Computed values

Q: What does r2SCAN+rVV10 give for a gain peak (mostly the Ge-H stretch of GeH bonded to Ge and two Si) in the infrared difference spectrum (after less before, reacting groups only, field normal to the surface, 20 cm-1 line width) of the step PH3(g) → PH2* + H* (at two bonded surface atoms (bare Ge and bare Ge)) on otherwise H-covered Si(110) (1.3 nm² cell) (remark: not checked against measurements; the product may have lower forms)?
A: The integrated absorption intensity A gained per cell, as for one IR line of equal height is 11 km/mol.

Q: What does r2SCAN+rVV10 give for a gain peak (mostly the C-H stretch of CH3 bonded to Al and Ru) in the infrared difference spectrum (after less before, reacting groups only, field normal to the surface, 20 cm-1 line width) of the step AlMe3 → AlMe2* + Me* on Ru(0001), with a quarter layer of O in hcp hollows (2×2) (1.0 nm² supercell) (remark: not checked against measurements; the product may have lower forms)?
A: The integrated absorption intensity A gained per cell, as for one IR line of equal height is 1.1 km/mol.

Task: estimate the r2SCAN+rVV10 result for a gain peak (mostly the twist of NH2 bonded to Hf and Si) in the infrared difference spectrum (after less before, reacting groups only, field normal to the surface, 20 cm-1 line width) of the step N-H* + Hf(NMe2)4 → N-Hf(NMe2)3* + HNMe2 on β-Si3N4(10-10) with 4.5 NH2/nm² and 4.5 NH/nm² (1.3 nm² supercell) (remark: not checked against measurements; the product may have lower forms).
Answer: integrated absorption intensity A gained per cell, as for one IR line of equal height 24 km/mol

Q: What does r2SCAN+rVV10 give for a gain peak (mostly the antisymmetric Si-O stretch of O bonded to two Si) in the infrared difference spectrum (after less before, reacting groups only, field normal to the surface, 20 cm-1 line width) of the step O-H* + SiMe3(OMe) → O-SiMe2(OMe)* + CH4 on OH-terminated α-cristobalite SiO2(101) with 4.9 single Si-OH groups per nm² (1.6 nm² supercell) (remark: not checked against measurements; the product may have lower forms)?
A: The integrated absorption intensity A gained per cell, as for one IR line of equal height is 350 km/mol.

Task: estimate the r2SCAN+rVV10 result for a gain peak (mostly the symmetric C-H stretch of CH3 bonded to Si) in the infrared difference spectrum (after less before, reacting groups only, field normal to the surface, 20 cm-1 line width) of the step O-H* + SiMe3(NMe2) → O-SiMe3* + HNMe2 on amorphous HfO2 surface model (OH coverage = 6.7 nm⁻²) (1.2 nm² supercell) (remark: not checked against measurements; one small patch, and a learned potential made the glass; the product may have lower forms).
Answer: integrated absorption intensity A gained per cell, as for one IR line of equal height 2.7 km/mol

Q: What does r2SCAN+rVV10 give for a gain peak (mostly the antisymmetric deformation of CH3 bonded to Si) in the infrared difference spectrum (after less before, reacting groups only, field normal to the surface, 20 cm-1 line width) of the step O-H* + SiMe3(NMe2) → O-SiMe3* + HNMe2 on hydroxylated monoclinic ZrO2(001) slab carrying 7.5 bridging OH groups per square nanometer (1.1 nm² supercell) (remark: not checked against measurements; the product may have lower forms)?
A: The integrated absorption intensity A gained per cell, as for one IR line of equal height is 6.2 km/mol.

Q: What does r2SCAN+rVV10 give for a gain peak (mostly the O-H stretch of hydrogen-bonded OH bonded to Ga and In) in the infrared difference spectrum (after less before, reacting groups only, field normal to the surface, 20 cm-1 line width) of the step O-H* + O-SiH2(NEt2)* → (O)2SiH2* + HNEt2 (earlier: SiH2(NEt2)2 binds at O-H and loses NEt2 as HNEt2) on amorphous InGaZnO4 with 6.9 OH per nm² (1.2 nm² cell) (remark: not checked against measurements; one small patch, and a learned potential made the glass; the product may have lower forms)?
A: The integrated absorption intensity A gained per cell, as for one IR line of equal height is 11 km/mol.

Q: What does r2SCAN+rVV10 give for a gain peak (mostly the antisymmetric C-H stretch of CH3 bonded to Si) in the infrared difference spectrum (after less before, reacting groups only, field normal to the surface, 20 cm-1 line width) of the step SiMe3Cl → SiMe3* + Cl* on bare TiN(100) surface with no adsorbates (1.2 nm² supercell) (remark: not checked against measurements; the product may have lower forms)?
A: The integrated absorption intensity A gained per cell, as for one IR line of equal height is 6.2 km/mol.

Task: estimate the r2SCAN+rVV10 result for a gain peak (mostly the symmetric stretch of H bonded to Mo and Si) in the infrared difference spectrum (after less before, reacting groups only, field normal to the surface, 20 cm-1 line width) of the step SiH3* → SiH2* + H* (earlier: SiH4 dissociates at its bond to H) on clean Mo(110) surface (1.1 nm² supercell) (remark: not checked against measurements; the product may have lower forms).
Answer: integrated absorption intensity A gained per cell, as for one IR line of equal height 8.9 km/mol

Task: estimate the r2SCAN+rVV10 result for a gain peak (mostly the N-C stretch of CH3 bonded to N; the lower in wavenumber of 2 such) in the infrared difference spectrum (after less before, reacting groups only, field normal to the surface, 20 cm-1 line width) of the step Ge-H* + Hf(NEtMe)4 → Ge-Hf(NEtMe)3* + HNEtMe on (2×1)-reconstructed Ge(100) surface with each dimer atom capped by a single H (1.3 nm² supercell) (remark: not checked against measurements; the product may have lower forms).
Answer: integrated absorption intensity A gained per cell, as for one IR line of equal height 16 km/mol

Task: estimate the r2SCAN+rVV10 result for a gain peak (mostly the antisymmetric deformation of CH3 bonded to N; the lower in wavenumber of 2 such) in the infrared difference spectrum (after less before, reacting groups only, field normal to the surface, 20 cm-1 line width) of the step Hf(NMe2)4 → Hf(NMe2)3* + NMe2* on clean Ir(111) surface (1.0 nm² supercell) (remark: not checked against measurements; the product may have lower forms).
Answer: integrated absorption intensity A gained per cell, as for one IR line of equal height 1.5 km/mol

Q: What does r2SCAN+rVV10 give for a gain peak (mostly the antisymmetric C-H stretch of CH3 bonded to C; the lower in wavenumber of 2 such) in the infrared difference spectrum (after less before, reacting groups only, field normal to the surface, 20 cm-1 line width) of the step Ru(dmbd)(CO)3 → Ru(dmbd)(CO)2* + CO* (dmbd = 2,3-dimethylbutadiene) on clean Al(111) surface (1.1 nm² supercell) (remark: not checked against measurements; the product may have lower forms)?
A: The integrated absorption intensity A gained per cell, as for one IR line of equal height is 1.7 km/mol.

Q: What does r2SCAN+rVV10 give for a gain peak (mostly the antisymmetric C-H stretch of CH3 bonded to N) in the infrared difference spectrum (after less before, reacting groups only, field normal to the surface, 20 cm-1 line width) of the step SiMe3(NMe2) → SiMe3* + NMe2* on bare GaAs(110) surface with no adsorbates (1.4 nm² supercell) (remark: not checked against measurements; the product may have lower forms)?
A: The integrated absorption intensity A gained per cell, as for one IR line of equal height is 46 km/mol.

Task: estimate the r2SCAN+rVV10 result for a gain peak (mostly the symmetric C-H stretch of CH3 bonded to Si) in the infrared difference spectrum (after less before, reacting groups only, field normal to the surface, 20 cm-1 line width) of the step SiMe3(NMe2) → SiMe3* + NMe2* on bare GaN(10-10) (1.0 nm² cell) (remark: not checked against measurements; the product may have lower forms).
Answer: integrated absorption intensity A gained per cell, as for one IR line of equal height 13 km/mol